First-principles data

Formula	System	Method	Remark	Result
non-crystalline InGaZnO<sub>4</sub> formed by cooling at 3 kelvin per picosecond	Ga atom (with a share of the trapped electrons; neighbours O at 1.84, 1.93 and 2.00 Å; nearest metal Zn at 2.55 Å; 1.54 Å from the defect) at an O vacancy (charge 0; the missing O was bonded to 2 Ga and 2 Zn; nearest metals Ga at 1.5 Å, Zn at 1.8 Å, Zn at 1.9 Å, Ga at 2.4 Å and Zn at 3.5 Å)	HSE06 ΔSCF on r2SCAN geometries	not checked against measurements; a learned potential made the glass	XPS chemical shift ΔE<sub>b</sub> of the Ga 2p level relative to its mean in the defect-free film -0.33 eV
aqueous conversion of [Cd(H2O)7]²⁺ (capped trigonal prismatic, singlet) to [Cd(H2O)6]²⁺ (octahedral, singlet)	H₂O(l) used to balance the equation	r2SCAN-D4/SMD//B3LYP-D4 with no outer waters	not checked against measurements	Gibbs energy change under standard-state conditions at 25 °C -1.4 kJ mol⁻¹